First-principles data

LAK on r2SCAN geometries run on glassy In2O3, O atom (of a hydroxyl; neighbours In at 2.23 Å (which has 7 O), In at 2.24 Å (6 O), In at 2.52 Å (5 O); H at 0.967 Å; 0.97 Å from the defect) at interstitial H (charge -1; as a hydroxyl; nearest metals In at 2.5 Å, In at 2.7 Å, In at 2.9 Å, In at 2.9 Å and In at 3.1 Å) (remark: such values missed their lab check; a learned potential made the glass; the structure isn't a minimum in HSE06; it may ionize in a larger cell; metals trap two of the electrons, and in HSE06 such forms are almost never as stable as charge +1) finished: NQCC C_Q for ¹⁷O = -7.26 MHz, electric-field-gradient (EFG) asymmetry η = 0.41
HSE06 hybrid DFT run on sapphire (aluminium oxide), Ir on the Al site, charge -1, spin 1/2, about C1 symmetry, nucleus: O with 3 Al at 1.83 to 2.00 Å and 1 Ir at 2.08 Å, 2.08 Å from the atom with the most spin finished: atomic p spin population ρ_p (PAW sphere) = 0.004 electrons
rev-vdW-DF2//r2SCAN+rVV10 run on ZnF2(101), reaction Zn* + 2 F* + Al(CH3)3(g) → Zn vacancy + ZnF(CH3)(g) + AlF(CH3)2(g) at a top Zn atom (originally bonded to 5 F), 1.32 nm² cell (remark: r2SCAN+rVV10 missed its lab check on which materials etch) finished: overall reaction energy, normalized per atom removed = 1.44 eV
B3LYP-D4/C-PCM with no outer waters run on [Zn(C3H4N2)2(OH)(H2O)]+ in aqueous media, distorted tetrahedral, singlet, ligand bound by 2 ring N, protonated at ring N ×2; ligand, in any protonation state: imidazole finished: bond distance between the zinc centre and the N donor in the ligand ring = 2.012 Å, Zn–OH distance = 1.908 Å, Zn–OH₂ distance = 2.134 Å